DFT results

Crystal & Space group & Case & Method & Remark & Ionization potential [eV] \\
\hline
InGaSTe & - & neutral antisite Te on the S sublattice in a sheet, periodic cell with 36 atoms & HSE06 & doubtful & 6.4 \\
MgCdHg$_2$Te$_4$(11$\bar{2}$0) surface & R3m, no. 160 & film thickness 4.6 Å & PBEsol & - & 5.3 \\
YWN$_3$(001) surface & Cmcm, no. 63 & film thickness 6.0 Å & PBEsol & - & 6.4 \\
CoFCl & - & neutral Cl vacancy in a sheet, periodic cell with 36 atoms & HISS & doubtful & 5.3 \\
Na2PdSe2 & Cmc21 & (100) surface, 3.7 Å film & optB88-vdW & - & 4.2 \\
CdHg$_4$S$_5$(010) surface & Cm, no. 8 & film thickness 4.2 Å & HSE06 & - & 6.1 \\
NbSe2Cl2 & P-1 & sheet, 2 layers & r²SCAN+D3(BJ) & - & 5.4 \\
Ca$_2$ZnO$_3$(001) surface & Immm, no. 71 & film thickness 14.5 Å & vdW-DF3-opt2 & - & 3.3 \\
MgHN(110) surface & Ama2, no. 40 & film thickness 7.0 Å & PBEsol & - & 4.5 \\
ScInS$_3$ & - & neutral S vacancy (next to 1 In and 2 Sc) in a sheet, periodic cell with 20 atoms & HSE06 & doubtful & 6.6 \\
GeSiO$_4$(001) surface & P$\bar{4}$2$_1$m, no. 113 & film thickness 11.2 Å & PBEsol & - & 6.4 \\
MoSeTe & Pnnm, no. 58 & sheet, 3-layer-thick film & LDA & - & 5.2 \\
HgNO$_3$I & Pnma, no. 62 & sheet, number of layers: 1 & LDA & - & 6.5 \\
Sn$_3$S$_4$Se$_2$ & - & sheet & PBEsol & - & 6.1 \\
SrNi$_2$F$_6$(11$\bar{2}$0) surface & P$\bar{3}$1m, no. 162 & film thickness 7.8 Å & PBEsol & - & 5.9 \\
Mo2STe3 & C2/m & sheet, 4 layers & LDA & - & 4.7 \\